a-SiO₂ with an OH site density of 4.1 sites/nm², reaction O-H* + SiH3Me → O-SiH2Me* + H2 (SiH3Me = methylsilane), surface cell area 1.45 nm², p = 10 Pa; transition-state theory on optB88-vdW//r²SCAN+rVV10 (remark: r2SCAN+rVV10 missed its lab check on sticking probabilities; one patch of a glass that a learned potential made; the slab has a lower form); log10 of the site-normalized net reaction rate in s⁻¹ at 150 °C, with competing channels neglected -9.7; log10 of the site-normalized net reaction rate in s⁻¹ at 250 °C, with competing channels neglected -7.8; log10 of the site-normalized net reaction rate in s⁻¹ at 350 °C, with competing channels neglected -6.5; log10 of the site-normalized net reaction rate in s⁻¹ at 450 °C, with competing channels neglected -5.6